DFT results

Q: What does DFT (r2SCAN) give for PdTi6S12 in C2/m?
A: The theoretical band gap is 0.0 eV.